orthorhombic Au₂GeSe₄Sr in C222₁, No. 20 was studied in HSE06, where its calculated lowest direct bandgap equals 1.06 eV. tetragonal BaCdFP in P4/nmm, No. 129 was studied in r²SCAN+rVV10, where its m*e along the lightest axis equals 0.21 m_e, its electron effective mass in the heaviest direction equals 1.43 m_e, its energy separation to the next conduction band at the CBM equals 0.57 eV, its closest approach in energy of the next band to the lowest conduction band in the vicinity of the CBM equals 0.55 eV, its energy of the lowest opposite-spin conduction state above the conduction band minimum equals 0.00 eV and its effective hole mass mh* along the direction of smallest mass equals 0.41 m_e. Within r²SCAN+rVV10, monoclinic magnesium chloride MgCl₆ in C2/m, No. 12 is found to have a ρ of 2.29 g/cm^3, an energy relative to competing phases of 26 meV per atom and a cohesive energy (E_coh) of 2.43 eV atom⁻¹. triclinic magnesium mercury tantalum nitride Mg₁₅HgTa₈N₂₄ in P1, No. 1 was studied in r²SCANh, where its net spin moment equals 0.0 Bohr magnetons per atom.